Calculated properties

monoclinic MgCd3Zn2O6 (magnesium cadmium zinc oxide) (No. 6) by r²SCAN → lattice parameter a 5.857 Å, lattice constant b 3.374 Å, c lattice constant 8.446 Å
orthorhombic Cu2LaSbO2SSe (No. 44) by HSE → average distance from La to its 4 nearest neighbors 2.487 Å
hexagonal intermetallic FeCo7 (No. 187) by r²SCAN → formation energy 0.02 eV/atom
cubic intermetallic Hf2Ir (No. 227), Ti-on-Hf substitution (Ti_Hf) (6-fold site), 1 of 16 replaced by GGA-PBEsol → average DOS within approximately ±0.4 eV of the Fermi level 0.925 states/eV per atom
tetragonal intermetallic TiAgAl2 (No. 119) by HSEsol → average DOS within approximately ±0.4 eV of the Fermi level 0.616 states/eV per atom
monoclinic intermetallic MgZr2(10-11) slab (No. 12), 5.5 Å thick by SevenNet-l3i5 (machine-learned potential) (remark: doubtful) → E_surf 0.80 J/m²
Hf4ZrS8Te2 (C2/m) by r2SCAN+D3(BJ) → volume per atom 24.9 Å³ per atom
TaPd6Cu5 (Cmmm) by HSE → average DOS within approximately ±0.4 eV of the Fermi level 0.253 states/eV per atom
Hf4AuZnN2 (P-6m2), (11-20) surface, 8.0 Å film by PET-MAD-S 1.6 (machine-learned potential) → E_surf 1.95 J/m²
beta-uranium disilicide (No. 191) by GGA-PBEsol → magnetic moment per atom 0.51 μB/atom
monoclinic V2O5 (vanadium pentoxide) (No. 14), 2D slab, 1 layer thick by SevenNet-l3i5+D3(BJ) (machine-learned potential) → cleaving energy 0.35 J/m²
rhombohedral intermetallic Hf3NbAl8 (No. 160), neutral Nb antisite on the Al site (Nb_Al) (site 2 of 4), supercell of 48 atoms by HSE → average DOS within approximately ±0.4 eV of the Fermi level 0.309 states/eV per atom
tetragonal ScZrTaO6 (scandium zirconium tantalum oxide) (No. 102), neutral Zr antisite on the Ta site (Zr_Ta), 36-atom host supercell, chemical potentials taken from the elemental phases by GGA-PBEsol → defect formation energy 1.14 eV
Sr6AgIn (Fmmm) by r²SCAN → lattice parameter a 8.126 Å, lattice constant b 8.131 Å, c lattice constant 21.14 Å, ρ_calc 3.559 g/cm³, mean distance to the closest neighbouring atom 3.605 Å, average distance from In to its 8 nearest neighbors 3.452 Å
trigonal InAl3N2P2 (No. 156) by GGA-PBEsol → lattice parameter a 3.503 Å, c lattice constant 12.05 Å, ρ_calc 3.704 g/cm³, mean distance to the closest neighbouring atom 2.103 Å, shortest interatomic distance d_min 1.900 Å
L12 Pt3In (No. 221) by GGA-PBEsol → formation energy -0.37 eV/atom